Compound, Symmetry, Case, Method, Theoretical widest gap in the density of states around E_F [eV], Theoretical energy gap between occupied and unoccupied states [eV], net spin magnetization integrated over the cell [μB], Largest atomic spin magnetic moment [μB]
orthorhombic calcium zirconium trioxide, "Pnma, #62", "molybdenum-on-calcium substitution, sublattice concentration 1/8", HSE06, 2.346, 2.340, 4, 2.519